First-principles data

We ran LAK on r2SCAN geometries on an O atom (bonded to 2 Ga and 1 Zn; 3.36 Å from the defect) at interstitial H (charge -1; as a hydroxyl; nearest metals Ga at 2.4 Å, Ga at 2.6 Å, Zn at 2.7 Å, Ga at 2.8 Å and Ga at 2.8 Å) in amorphous Ga-Zn oxide (Ga:Zn = 1:1) (remark: such values missed their lab check; a learned potential made the glass; metals trap two of the electrons) and found that its quadrupole coupling C_Q of ¹⁷O is 4.63 MHz. When an O atom (neighbours Ga at 1.80 Å (which has 4 O), In at 2.08 Å (5 O), In at 2.12 Å (6 O); 4.0 Å from the defect) at an O vacancy holding two H (charge 0; as two H on metals; the missing O was bonded to 1 In and 2 Ga; nearest metals In at 1.9 Å, Ga at 2.0 Å, Ga at 2.5 Å, Ga at 3.2 Å and Ga at 3.6 Å) in amorphous multicomponent oxide with In, Ga and Zn cations in a mole ratio of 2:3:1 is calculated with HSE06 on r2SCAN geometries (remark: such values missed their lab check; a learned potential made the glass; includes a lasting rearrangement of the glass), the quadrupole coupling C_Q of ¹⁷O is 4.86 MHz and the field-gradient asymmetry η is 0.21. When an O atom (bonded to 3 In and 1 Zn; 2.70 Å from the defect) at an O vacancy holding one H (charge -1; as H on metal; the missing O was bonded to 4 In; nearest metals In at 2.1 Å, In at 2.1 Å, In at 2.5 Å, In at 2.6 Å and In at 2.8 Å) in amorphous multicomponent oxide with In, Ga and Zn cations in a mole ratio of 3:1:1 is calculated with HSE06 on r2SCAN geometries (remark: such values missed their lab check; a learned potential made the glass; it may ionize in a larger cell; metals trap two of the electrons, and in HSE06 such forms are almost never as stable as charge +1), the quadrupole coupling C_Q of ¹⁷O is 2.47 MHz. When an O atom (bonded to 2 In and 1 Ga; 3.26 Å from the defect) at interstitial H (charge -1; as a hydroxyl; nearest metals Ga at 2.4 Å, Zn at 2.4 Å, Ga at 2.5 Å, Ga at 2.5 Å and In at 2.8 Å) in amorphous multicomponent oxide with In, Ga and Zn cations in a mole ratio of 1:4:1 is calculated with LAK on r2SCAN geometries (remark: such values missed their lab check; a learned potential made the glass; metals trap two of the electrons, and in HSE06 such forms are almost never as stable as charge +1), the quadrupole coupling C_Q of ¹⁷O is 4.38 MHz. When an O atom (bonded to 3 In and 1 Zn at 2.03 to 2.31 Å) in amorphous In-Zn oxide (In:Zn = 2:1) (defect-free, quenched sample 4) is calculated with LAK on r2SCAN geometries (remark: such values missed their lab check; a learned potential made the glass), the quadrupole coupling C_Q of ¹⁷O is 2.54 MHz. When an O atom (bonded to 1 In and 2 Ga; 3.38 Å from the defect) at interstitial H (charge -1; as H on metal; nearest metals In at 1.8 Å, In at 1.9 Å, Ga at 2.6 Å, Ga at 3.0 Å and Ga at 3.1 Å) in amorphous In-Ga-O with In:Ga = 1:2 is calculated with HSE06 on r2SCAN geometries (remark: such values missed their lab check; a learned potential made the glass; usually not the lowest form at this charge; includes a lasting rearrangement of the glass), the quadrupole coupling C_Q of ¹⁷O is 5.15 MHz. When an O atom (bonded to 2 In and 1 Zn; 3.62 Å from the defect) at an O vacancy holding one H (charge -1; as H on metal; the missing O was bonded to 3 In; nearest metals In at 2.1 Å, In at 2.2 Å, In at 2.3 Å, Zn at 3.1 Å and Zn at 3.2 Å) in amorphous In-Zn-O with In:Zn = 1:1 is calculated with HSE06 on r2SCAN geometries (remark: such values missed their lab check; a learned potential made the glass; it may ionize in a larger cell; metals trap two of the electrons, and in HSE06 such forms are almost never as stable as charge +1), the quadrupole coupling C_Q of ¹⁷O is 3.76 MHz. When an O atom (bonded to 3 Ga and 1 Zn at 1.94 to 2.06 Å) in amorphous multicomponent oxide with In, Ga and Zn cations in a mole ratio of 1:2:1 (defect-free, melt-quenched sample 8) is calculated with r2SCAN with semicore states (remark: such values missed their lab check; a learned potential made the glass), the quadrupole coupling C_Q of ¹⁷O is 2.95 MHz. We ran r2SCAN with semicore states on an O atom (bonded to 3 In and 1 Ga at 2.05 to 2.53 Å) in amorphous In-Ga-O with In:Ga = 2:1 (defect-free, melt-quenched sample 6) (remark: such values missed their lab check; a learned potential made the glass) and found that its quadrupole coupling C_Q of ¹⁷O is 4.16 MHz. We ran LAK on r2SCAN geometries on an O atom (bonded to 1 Ga and 2 Zn; 1.92 Å from the defect) at an O vacancy (charge +2; the missing O was bonded to 3 Zn; nearest metals Zn at 1.8 Å, Zn at 1.9 Å, Ga at 3.0 Å, Ga at 3.1 Å and Ga at 3.2 Å) in amorphous Ga-Zn-O with Ga:Zn = 1:2 (remark: such values missed their lab check; a learned potential made the glass; includes a lasting rearrangement of the glass) and found that its quadrupole coupling C_Q of ¹⁷O is -4.34 MHz. When an O atom (bonded to 3 In and 1 Ga at 1.86 to 2.60 Å) in amorphous multicomponent oxide with In, Ga and Zn cations in a mole ratio of 3:2:1 (defect-free, melt-quenched sample 8) is calculated with r2SCAN with semicore states (remark: such values missed their lab check; a learned potential made the glass), the quadrupole coupling C_Q of ¹⁷O is -3.77 MHz. When an O atom (bonded to 1 In and 3 Zn; 3.33 Å from the defect) at an O vacancy holding two H (charge 0; as two H on metals; the missing O was bonded to 4 Zn; nearest metals Zn at 1.9 Å, Zn at 1.9 Å, Zn at 2.3 Å, Zn at 2.4 Å and Zn at 3.1 Å) in amorphous In-Zn-O with In:Zn = 1:5 is calculated with LAK on r2SCAN geometries (remark: such values missed their lab check; a learned potential made the glass), the quadrupole coupling C_Q of ¹⁷O is 1.51 MHz. We ran LAK on r2SCAN geometries on an O atom (bonded to 2 In and 2 Zn; 2.95 Å from the defect) at interstitial H (charge -1; as H on metal; nearest metals Zn at 1.7 Å, Zn at 1.8 Å, Zn at 2.9 Å, Zn at 2.9 Å and In at 3.1 Å) in amorphous In-Ga-Zn oxide (In:Ga:Zn = 5:1:6) (remark: such values missed their lab check; a learned potential made the glass; usually not the lowest form at this charge; the sign means little, as η is near 1) and found that its quadrupole coupling C_Q of ¹⁷O is 2.47 MHz. We ran DFT (r2SCAN) on an O atom (bonded to 2 Ga and 1 Zn; to 2 Ga and 2 Zn without the defect; 2.63 Å from the defect) at an O vacancy (charge +2; the missing O was bonded to 2 In and 1 Ga; nearest metals In at 2.0 Å, Ga at 2.1 Å, In at 2.7 Å, Zn at 3.1 Å and Ga at 3.1 Å) in amorphous multicomponent oxide with In, Ga and Zn cations in a mole ratio of 4:1:1 (remark: such values missed their lab check; a learned potential made the glass) and found that its quadrupole coupling C_Q of ¹⁷O is -5.04 MHz and its field-gradient asymmetry η is 0.59. When an O atom (bonded to 1 Ga and 2 Zn; 3.92 Å from the defect) at interstitial H (charge -1; as a hydroxyl; nearest metals Zn at 2.6 Å, Zn at 2.6 Å, In at 2.6 Å, In at 2.6 Å and Ga at 2.7 Å) in amorphous multicomponent oxide with In, Ga and Zn cations in a mole ratio of 5:1:3 is calculated with LAK on r2SCAN geometries (remark: such values missed their lab check; a learned potential made the glass; metals trap two of the electrons, and in HSE06 such forms are almost never as stable as charge +1; includes a lasting rearrangement of the glass), the quadrupole coupling C_Q of ¹⁷O is 1.80 MHz. When an O atom (bonded to 1 In, 1 Ga and 2 Zn; 3.27 Å from the defect) at interstitial H (charge +1; as a hydroxyl; nearest metals Zn at 2.4 Å, Zn at 2.4 Å, Zn at 2.5 Å, In at 2.7 Å and Zn at 2.8 Å) in amorphous In-Ga-Zn oxide (In:Ga:Zn = 1:1:2) is calculated with LAK on r2SCAN geometries (remark: such values missed their lab check; a learned potential made the glass; includes a lasting rearrangement of the glass), the quadrupole coupling C_Q of ¹⁷O is 3.27 MHz. When an O atom (bonded to 3 Ga; 3.36 Å from the defect) at an O vacancy holding one H (charge -1; as H on metal; the missing O was bonded to 3 Ga; nearest metals Ga at 1.8 Å, Ga at 1.8 Å, Ga at 1.9 Å, Zn at 3.6 Å and Ga at 3.6 Å) in amorphous Ga-Zn-O with Ga:Zn = 5:1 is calculated with HSE06 on r2SCAN geometries (remark: such values missed their lab check; a learned potential made the glass; metals trap two of the electrons), the quadrupole coupling C_Q of ¹⁷O is 5.69 MHz. When an O atom (bonded to 2 Ga and 1 Zn; 3.07 Å from the defect) (the higher in coupling of 2 such) at an O vacancy (charge +2; the missing O was bonded to 2 Ga and 1 Zn; nearest metals Ga at 2.3 Å, Zn at 2.3 Å, Ga at 2.4 Å, Ga at 3.1 Å and Ga at 3.4 Å) in amorphous Ga-Zn oxide (Ga:Zn = 2:1) is calculated with HSE06 on r2SCAN geometries (remark: such values missed their lab check; a learned potential made the glass), the quadrupole coupling C_Q of ¹⁷O is 5.63 MHz. When an O atom (bonded to 1 In and 3 Zn at 1.98 to 2.18 Å) in amorphous In-Ga-Zn oxide (In:Ga:Zn = 1:3:6) (defect-free, quenched sample 8) is calculated with r2SCAN with semicore states (remark: such values missed their lab check; a learned potential made the glass), the quadrupole coupling C_Q of ¹⁷O is 4.88 MHz. When an O atom (bonded to 1 In, 1 Ga and 2 Zn; 3.78 Å from the defect) at an O vacancy (charge +2; the missing O was bonded to 1 In and 1 Ga; nearest metals In at 2.3 Å, Zn at 2.9 Å, Ga at 3.1 Å, In at 3.2 Å and In at 3.3 Å) in a-InGaZnO4 (cooling rate 3 K/ps) is calculated with DFT (r2SCAN) (remark: such values missed their lab check; a learned potential made the glass; includes a lasting rearrangement of the glass), the quadrupole coupling C_Q of ¹⁷O is 1.87 MHz and the field-gradient asymmetry η is 0.44. When an O atom (bonded to 3 Ga; 3.11 Å from the defect) at an O vacancy holding one H (charge +1; as H on metal; the missing O was bonded to 3 Ga; nearest metals Ga at 1.7 Å, Ga at 1.9 Å, Ga at 2.8 Å, Ga at 2.9 Å and Ga at 3.2 Å) in amorphous form of Ga2O3 is calculated with LAK on r2SCAN geometries (remark: such values missed their lab check; a learned potential made the glass), the quadrupole coupling C_Q of ¹⁷O is 5.82 MHz. When an O atom (bonded to 1 In, 1 Ga and 2 Zn; 2.41 Å from the defect) at an O vacancy holding one H (charge -1; as H on metal; the missing O was bonded to 2 In, 1 Ga and 1 Zn; nearest metals In at 1.8 Å, In at 2.2 Å, Ga at 2.4 Å, Zn at 2.8 Å and Zn at 3.4 Å) in amorphous multicomponent oxide with In, Ga and Zn cations in a mole ratio of 2:1:3 is calculated with LAK on r2SCAN geometries (remark: such values missed their lab check; a learned potential made the glass; it may ionize in a larger cell; metals trap two of the electrons, and in HSE06 such forms are almost never as stable as charge +1; includes a lasting rearrangement of the glass), the quadrupole coupling C_Q of ¹⁷O is -1.71 MHz. We ran LAK on r2SCAN geometries on an O atom (neighbours Ga at 1.91 Å (which has 4 O), Zn at 1.96 Å (4 O), Zn at 2.11 Å (4 O), In at 2.20 Å (5 O); 2.18 Å from the defect) at an O vacancy (charge +2; the missing O was bonded to 3 Ga and 1 Zn; nearest metals Ga at 2.1 Å, Ga at 2.3 Å, Ga at 2.3 Å, Zn at 2.4 Å and Ga at 3.0 Å) in amorphous multicomponent oxide with In, Ga and Zn cations in a mole ratio of 1:3:2 (remark: such values missed their lab check; a learned potential made the glass) and found that its quadrupole coupling C_Q of ¹⁷O is -2.39 MHz and its field-gradient asymmetry η is 0.69. We ran LAK on r2SCAN geometries on an O atom (bonded to 3 Ga; 2.97 Å from the defect) at an O vacancy (charge +2; the missing O was bonded to 1 In and 2 Ga; nearest metals Ga at 2.1 Å, In at 2.3 Å, Ga at 3.1 Å, Ga at 3.5 Å and In at 3.6 Å) in amorphous In-Ga oxide (In:Ga = 1:5) (remark: such values missed their lab check; a learned potential made the glass) and found that its quadrupole coupling C_Q of ¹⁷O is 5.96 MHz. We ran LAK on r2SCAN geometries on an O atom (bonded to 2 In and 2 Zn at 1.93 to 2.30 Å) (the lower in coupling of 2 such) in amorphous In-Zn-O with In:Zn = 1:2 (defect-free, melt-quenched sample 4) (remark: such values missed their lab check; a learned potential made the glass) and found that its quadrupole coupling C_Q of ¹⁷O is 2.03 MHz. We ran DFT (r2SCAN) on an O atom (bonded to 4 Zn; 2.79 Å from the defect) at interstitial H (charge -1; as H on metal; nearest metals Zn at 1.7 Å, Zn at 1.7 Å, Zn at 2.2 Å, Zn at 2.8 Å and Zn at 3.4 Å) in amorphous Ga-Zn-O with Ga:Zn = 1:5 (remark: such values missed their lab check; a learned potential made the glass; usually not the lowest form at this charge) and found that its quadrupole coupling C_Q of ¹⁷O is -1.86 MHz and its field-gradient asymmetry η is 0.84. When an O atom (bonded to 4 In at 2.10 to 2.39 Å) in amorphous In-Zn-O with In:Zn = 5:1 (defect-free, melt-quenched sample 3) is calculated with LAK on r2SCAN geometries (remark: such values missed their lab check; a learned potential made the glass; the sign means little, as η is near 1), the quadrupole coupling C_Q of ¹⁷O is 1.26 MHz. We ran LAK on r2SCAN geometries on an O atom (bonded to 4 In; 3.24 Å from the defect) at an O vacancy holding one H (charge -1; as H on metal; the missing O was bonded to 4 In; nearest metals In at 2.0 Å, In at 2.3 Å, In at 2.3 Å, In at 2.3 Å and In at 3.6 Å) in amorphous In-Ga-O with In:Ga = 3:1 (remark: such values missed their lab check; a learned potential made the glass; it may ionize in a larger cell; metals trap two of the electrons, and in HSE06 such forms are almost never as stable as charge +1) and found that its quadrupole coupling C_Q of ¹⁷O is -2.04 MHz. We ran LAK on r2SCAN geometries on an O atom (bonded to 1 In, 1 Ga and 2 Zn; 2.90 Å from the defect) at interstitial H (charge -1; as H on metal; nearest metals In at 1.8 Å, In at 1.9 Å, Zn at 2.7 Å, Zn at 3.0 Å and In at 3.2 Å) in amorphous multicomponent oxide with In, Ga and Zn cations in a mole ratio of 2:1:1 (remark: such values missed their lab check; a learned potential made the glass; usually not the lowest form at this charge) and found that its quadrupole coupling C_Q of ¹⁷O is 3.47 MHz. When an O atom (bonded to 4 Zn; 3.07 Å from the defect) at two interstitial H from a split H2 (charge 0; as one H on metal and a hydroxyl; the metals nearest to either H are Zn at 1.6 Å, Zn at 1.7 Å, Zn at 2.5 Å, Zn at 2.5 Å and In at 2.7 Å) in amorphous In-Zn oxide (In:Zn = 1:3) is calculated with DFT (r2SCAN) (remark: such values missed their lab check; a learned potential made the glass; includes a lasting rearrangement of the glass), the quadrupole coupling C_Q of ¹⁷O is -1.48 MHz and the field-gradient asymmetry η is 0.48.